Simulation summary

Within r2SCAN, tetragonal ordered Cu₃Ga₀.₂₅Al₀.₇₅ [P4/mmm] is found to have a density of states at the Fermi level of 0.29 per eV per atom. Within r2SCAN, hexagonal Pd₆Si₂B [P-62m] is found to have a volume-normalised absorption cross-section of a small spherical particle in water over 400–700 nm of 14 μm²/μm³ and a volume-normalised absorption cross-section of a small spherical particle in water over 700–1350 nm of 9.0 μm²/μm³. Within r2SCAN, tetragonal Pd₄Zn₂InSn [P4/mmm] is found to have a N_4d(EF) of Pd in states/(eV·Pd atom) of 0.23, a N_3d(EF) of Zn in states/(eV·Zn atom) of 0.007, a N_5s(EF) of In in states/(eV·In atom) of 0.068, a N_5p(EF) of In in states/(eV·In atom) of 0.50, a N_5s(EF) of Sn in states/(eV·Sn atom) of 0.088 and a N_5p(EF) of Sn in states/(eV·Sn atom) of 0.49. hexagonal YRh₃Ge₂ [P6₃/mmc] was studied in r2SCAN, where its number of 4d electrons per yttrium atom in filled states equals 2.0, its centre of gravity of the occupied Y 4d states with respect to the Fermi energy equals -2.73 eV, its number of 4d electrons per rhodium atom in filled states equals 8.4, its centre of gravity of the occupied Rh 4d states with respect to the Fermi energy equals -2.68 eV, its number of 4s electrons per germanium atom in filled states equals 1.3 and its centre of gravity of the occupied Ge 4s states with respect to the Fermi energy equals -9.49 eV. tetragonal YbGa₆ [P4/nbm] was studied in r2SCAN, where its number of 5d electrons per ytterbium atom in filled states equals 1.8, its centre of gravity of the occupied Yb 5d states with respect to the Fermi energy equals -3.85 eV, its number of 4f electrons per ytterbium atom in filled states equals 13.8, its centre of gravity of the occupied Yb 4f states with respect to the Fermi energy equals -0.37 eV, its number of 4s electrons per gallium atom in filled states equals 1.0 and its centre of gravity of the occupied Ga 4s states with respect to the Fermi energy equals -6.69 eV. hexagonal TaCuAu [P-6m2] was studied in r2SCAN, where its density of states at the Fermi level with spin-orbit coupling equals 0.32 per eV per atom. hexagonal Cs₃V₂Cl₉ [P6₃/mmc] was studied in r²SCAN+U+rVV10, where its conduction-band effective mass equals 7.40 mₑ. Within r²SCAN+rVV10, monoclinic C₁₃H₁₈O₂S₅ [C2/c] is found to have an energy above hull (E_hull) of 139 meV/atom, an atomization energy per atom of 4.45 eV atom⁻¹ and a ρ_calc of 1.50 g cm⁻³. monoclinic C₈H₁₇B₁₀NO [P2₁] was studied in r²SCAN+rVV10, where its mean Bader basin volume V_Bader of C equals 10.4 Å3, its mean Bader basin volume V_Bader of H equals 8.9 Å3, its mean Bader basin volume V_Bader of B equals 5.6 Å3, its mean Bader basin volume V_Bader of O equals 15.7 Å3 and its mean Bader basin volume V_Bader of N equals 14.5 Å3. Within r²SCAN+rVV10, monoclinic LiCrGeTe₃ [P2₁/m] is found to have an electron effective mass m* (in-plane) of 0.88 mₑ, a me* (DOS) of 2.2 mₑ, an effective density of states in the conduction band at 300 K of 7.9e+19 per cm³, a spacing of the two lowest conduction bands in the spin channel of the CBM of 0.13 eV, a mh of 0.76 mₑ and a hole effective mass parallel to the layers of 0.58 mₑ. Within r2SCAN, monoclinic LaPt₂GeSb [P2₁/m] is found to have a shear modulus of 34.6 GPa, a tensile modulus of 95.1 GPa, a Poisson's ratio (μ) of 0.37, a ρ_calc of 11.4 g cm⁻³, a B of 126 GPa and an elastic anisotropy (universal index) of 2.0. cubic Ce₄Rh₁₂Si [Im-3m] was studied in r2SCAN, where its density of states at the Fermi level equals 0.94 per eV per atom. tetragonal Ca₃YPd₄ [P4/mmm] was studied in r2SCAN, where its ε1 at 633 nm equals -10 and its imaginary relative permittivity (2nk) at 633 nm equals 8.0. Within r2SCAN, rhombohedral Ba₂CoIrGa₆ [R-3m] is found to have a shear modulus of 34.1 GPa, a tensile modulus of 89.8 GPa, a Poisson's ratio (μ) of 0.32, a ρ_calc of 7.33 g cm⁻³, a B of 81.0 GPa and an elastic anisotropy (universal index) of 2.8. Within r2SCAN, orthorhombic Ba₄PtZn₃ [Pmm2] is found to have a maximum ρλ over the transport axes of 70.8 ×10⁻¹⁶ Ω m². Within r2SCAN, triclinic RbSbClF₃ [P-1] is found to have a conduction-band effective mass of 1.20 mₑ. tetragonal Zr₄TiAg [P4/mmm] was studied in r2SCAN, where its density of states at the Fermi level equals 1.00 per eV per atom. Within r2SCAN, Cr3GeC [Cmcm] is found to have a Vzz at the Ge nucleus of 10.5 ×10²¹ V/m², a η of the EFG at Ge of 0.03, a magnitude of the Ge quadrupole coupling constant of 49.9 MHz, a position of the highest-frequency peak in the germanium NQR spectrum of 8.32 MHz, a Vzz at the C nucleus of 0.35 ×10²¹ V/m² and a η of the EFG at C of 0.04. Within r2SCAN, orthorhombic NaCu₂O₂ [Pnma] is found to have a Pugh's ratio B/G of 2.03, a longitudinal sound velocity vL of 4.88 km/s, a transverse elastic wave velocity vt of 2.66 km/s, an average elastic wave velocity vm of 2.97 km/s, a Debye temperature TD of 388 K and a minimum phonon thermal conductivity of 1.1 W/(m K). monoclinic C₁₇H₁₂O₃S [P2₁] was studied in r²SCAN+rVV10 shifted to the HSE06 gap, where its theoretical excess of the optical onset over the energy gap equals 0.13 eV, its optical absorption edge at 10 μm⁻¹ (direct transitions only) equals 1.93 eV, its absorption coefficient at 589 nm from direct transitions equals 9.7 per μm and its photovoltaic efficiency limit of a 0.5 μm film from direct optical transitions equals 18.3 %. triclinic C₁₂H₁₄O₂ [P-1] was studied in r²SCAN+rVV10, where its conduction-band effective mass equals 5.40 mₑ. Within r²SCAN+rVV10, orthorhombic Ba₂MnS₃ [Cmcm] is found to have a formation energy per atom of -1.95 eV atom⁻¹. orthorhombic CaAgAl₄ [Cmcm] was studied in r2SCAN, where its ε2 at 0.5 eV excluding the intraband (Drude) term equals 80, its ε2 at 0.75 eV excluding the intraband (Drude) term equals 62, its ε2 at 1 eV excluding the intraband (Drude) term equals 43, its ε2 at 1.25 eV excluding the intraband (Drude) term equals 35, its ε2 at 1.5 eV excluding the intraband (Drude) term equals 35 and its ε2 at 2 eV excluding the intraband (Drude) term equals 34. Within HSE06, monoclinic La₄SiTe₂Se [P2/m] is found to have a theoretical E_gap with SO coupling of 0.00 eV. monoclinic Mn₂Au₈Ga [C2/m] was studied in r2SCAN, where its largest spin magnetic moment in an atom-centered sphere equals 4.26 Bohr magnetons. Within r2SCAN, tetragonal Sr₂Au₄Ga₃Sn [P-4m2] is found to have a shear modulus of 24.4 GPa, a tensile modulus of 66.0 GPa, a Poisson's ratio (μ) of 0.35, a ρ_calc of 9.62 g cm⁻³, a B of 74.8 GPa and an elastic anisotropy (universal index) of 0.49. cubic Y₃AlC [Pm-3m] was studied in r2SCAN, where its volume-normalised absorption cross-section of a small spherical particle in water over 400–700 nm equals 12 μm²/μm³ and its volume-normalised absorption cross-section of a small spherical particle in water over 700–1350 nm equals 4.9 μm²/μm³. BaCo(SeO3)2 [C2/c] was studied in r²SCAN+U, where its conduction-band effective mass equals 8.00 mₑ. rhombohedral Bi₃InS₆ [R3m] was studied in r²SCAN+rVV10 shifted to the HSE06 gap, where its long-wavelength limit of the optical refractive index n∞ equals 3.34, its ion-clamped dielectric constant equals 11.2, its real part of the complex refractive index at 589 nm equals 4.07, its long-wavelength refractive-index anisotropy equals 0.141, its birefringence at 589 nm equals 0.220 and its optical absorption edge at 1 μm⁻¹ (direct transitions only) equals 1.93 eV. Sr2Ni4GeP3 [P-4m2] was studied in r2SCAN, where its lightness (L*) equals 73, its a* (CIELAB colour) equals 2, its b* coordinate in CIELAB colour space equals 17 and its metric chroma C*ab equals 17. Within r2SCAN, monoclinic Pd₃Pt₄Cu₂ [C2/m] is found to have a maximum ρλ over the transport axes of 13.5 ×10⁻¹⁶ Ω m² and a transport spin polarization of 1 %. tetragonal YGa₂Al [P4/mmm] was studied in r2SCAN, where its number of 3p electrons per aluminum atom in filled states equals 1.8 and its centre of gravity of the occupied Al 3p states with respect to the Fermi energy equals -3.43 eV.